intermetallic GdYIn₂Al₄ in P4/mmm, (1+1) SL by HSE06 -> enthalpy of formation -0.43 eV per atom